Simulation summary

strontium platinum boride SrPt₄B in P6/mmm; r2SCAN; electric field gradient (EFG) Vzz at boron nuclei -0.29 ×10²¹ V/m²; B NQCC (absolute value) 0.282 MHz; highest B NQR frequency 0.141 MHz
F-43m InP(100) on Fd-3m Si(100); r2SCAN+rVV10; interface dipole 0.15 eV
Bi₄GeS₇ in Cm, electrons; HSE06 + SOC; max. power factor/τ (Seebeck magnitude ≥ 100 μV/K, T = 900 K) 11 ×10¹⁰ W/(m K² s)
nickel palladium iodide NiPdI₄ in C2/m; r2SCAN+U+rVV10; Pd–I nearest-neighbor distance 2.64 Å; Ni–I nearest-neighbor distance 2.71 Å
calcium iron gold phosphide CaFeAuP in P4/nmm, 197Au Mössbauer spectrum; r2SCAN; Mössbauer quadrupole splitting of gold 4.78 mm/s; electric field gradient (EFG) Vzz at gold nuclei 45.0 ×10²¹ V/m²; asymmetry parameter η of the Au EFG tensor 0.07
C₁₃H₉N₄S₃ in P1̄; r2SCAN+rVV10; average volume per atom 10.6 A^3/atom
a-Al₀.₇Pr₀.₃O₁.₅ deposited on 4H-SiC; r2SCAN with hybrid band edges (remark: a learned potential made the glass; this method failed a lab check: barrier for electrons; 4f levels left out); ΔEc (Al₀.₇Pr₀.₃O₁.₅ minus 4H-SiC) 1.028 eV
potassium platinum germanide KPtGe₂ in Cmcm; r2SCAN; electric field gradient (EFG) Vzz at platinum nuclei 20.4 ×10²¹ V/m²; asymmetry parameter η of the Pt EFG tensor 0.09
intermetallic La₂NiAu in Pmc2₁, 197Au Mössbauer spectrum; r2SCAN; Mössbauer quadrupole splitting of gold -2.54 mm/s; electric field gradient (EFG) Vzz at gold nuclei -22.2 ×10²¹ V/m²; asymmetry parameter η of the Au EFG tensor 0.72
RbIBr₂ in P6₃/mmc; r2SCAN+rVV10 shifted to the HSE06 gap; Abbe coefficient 12
LiRb₅O₂Te in P4/mmm, Rb-on-Li antisite, optimal growth conditions for forming the defect; r2SCAN+rVV10 with HSE06 band edges; formation energy at the VBM for charge state +1 0.10 eV; formation energy at the VBM for charge state 0 0.80 eV
ZnTe(110)/trigonal SiO₂(011̄1) heterojunction; r2SCAN+rVV10 with HSE06 band edges (remark: this method missed its lab check); valence band discontinuity ΔEv (positive if higher in ZnTe) 3.90 eV; conduction band discontinuity ΔEc (positive if higher in ZnTe) -1.93 eV